DFT results

Compound  Symmetry  Functional  Result
Na3SbO3  I-43m  r2SCAN  first moment of the normalized sodium partial phonon density of states 204 cm⁻¹; first moment of the normalized antimony partial phonon density of states 165 cm⁻¹; first moment of the normalized oxygen partial phonon density of states 375 cm⁻¹
TiW  No. 38  r2SCAN  first moment of the normalized titanium partial phonon density of states 216 cm⁻¹; first moment of the normalized tungsten partial phonon density of states 133 cm⁻¹
lizardite (Mg₃Si₂O₅(OH)₄)  No. 157  r2SCAN+rVV10  first moment of the normalized magnesium partial phonon density of states 350 cm⁻¹; first moment of the normalized hydrogen partial phonon density of states 1644 cm⁻¹; first moment of the normalized silicon partial phonon density of states 590 cm⁻¹; first moment of the normalized oxygen partial phonon density of states 492 cm⁻¹
sodium tellurate  No. 60  r2SCAN  first moment of the normalized sodium partial phonon density of states 200 cm⁻¹; first moment of the normalized tellurium partial phonon density of states 246 cm⁻¹; first moment of the normalized oxygen partial phonon density of states 448 cm⁻¹
cementite-type Cr₃C  -  r2SCAN  first moment of the normalized chromium partial phonon density of states 257 cm⁻¹; first moment of the normalized carbon partial phonon density of states 525 cm⁻¹
SrScO(BO₃)  No. 62  r2SCAN  first moment of the normalized strontium partial phonon density of states 152 cm⁻¹; first moment of the normalized scandium partial phonon density of states 268 cm⁻¹; first moment of the normalized boron partial phonon density of states 891 cm⁻¹; first moment of the normalized oxygen partial phonon density of states 459 cm⁻¹
RhPTe  P213  r2SCAN  first moment of the normalized rhodium partial phonon density of states 190 cm⁻¹; first moment of the normalized phosphorus partial phonon density of states 319 cm⁻¹; first moment of the normalized tellurium partial phonon density of states 159 cm⁻¹
LiSb₂F₇  No. 62  r2SCAN+rVV10  first moment of the normalized lithium partial phonon density of states 388 cm⁻¹; first moment of the normalized antimony partial phonon density of states 158 cm⁻¹; first moment of the normalized fluorine partial phonon density of states 273 cm⁻¹
ZnIn₂TeS₃  No. 10  r2SCAN+rVV10  first moment of the normalized zinc partial phonon density of states 142 cm⁻¹; first moment of the normalized indium partial phonon density of states 119 cm⁻¹; first moment of the normalized tellurium partial phonon density of states 112 cm⁻¹; first moment of the normalized sulfur partial phonon density of states 240 cm⁻¹
Hg₂CdSe₂S  No. 36  r2SCAN+rVV10  phonon band centre 124 cm⁻¹; Debye temperature from the first moment of the phonon density of states 239 K; widest gap in the phonon density of states 58 cm⁻¹; ZPE 23.1 meV/atom; constant-volume specific heat capacity at 298 K 0.204 kJ/(kg K)
BiWO₄F  No. 12  r2SCAN  first moment of the normalized bismuth partial phonon density of states 102 cm⁻¹; first moment of the normalized tungsten partial phonon density of states 198 cm⁻¹; first moment of the normalized oxygen partial phonon density of states 422 cm⁻¹; first moment of the normalized fluorine partial phonon density of states 240 cm⁻¹
beta-copper(I) thiocyanate  No. 186  r2SCAN  first moment of the normalized copper partial phonon density of states 123 cm⁻¹; first moment of the normalized carbon partial phonon density of states 722 cm⁻¹; first moment of the normalized nitrogen partial phonon density of states 557 cm⁻¹; first moment of the normalized sulfur partial phonon density of states 297 cm⁻¹